r²SCAN+rVV10 gives HF-adsorbed a-InGaZnO4 (12.0 HF/nm², initially bare surface) (1.16 nm² surface cell) (remark: a rebuilt layer, which a real surface needn't reach; from a provisional projection; one patch of a glass that a learned potential made) an average ICOHP of uncleaved oxygen–zinc back bonds before the surface is modified (raised surface O with 2 added H attached) of -2.26 eV and an average ICOHP of the intact O–Zn back bonds after modification for a lifted surface O atom bonded to 2 added H of -1.95 eV.